Computed values

In on Al sites at the (211) twin boundary in θ-CuAl2, one solute atom per 0.74 nm² by r²SCAN (remark: not checked against measurements) → minimum segregation energy over all sites, relative to a substitutional site in bulk CuAl2 (negative if bound) -0.20 eV